Simulation summary

GFN1-xTB (tight binding) predicts that orthorhombic Ru11Rh [Amm2, #38] has a shear modulus (VRH average) of 134.3 GPa, a modulus of elasticity (Hill average) of 332.6 GPa, a Poisson's ratio (Hill) of 0.238, an aggregate compressional wave velocity VP of 5.723 km s⁻¹, a polycrystalline transverse sound velocity of 3.354 km s⁻¹ and an elastic Debye temperature θD of 458.5 K.

PBEsol predicts that monoclinic ordered Sc0.5Al0.5N [C2/m, #12] (ε_[001] = -2%, uniaxial) has a largest N–ligand distance in the first coordination shell of 2.203 angstrom and an average lateral strain of 0.414 %.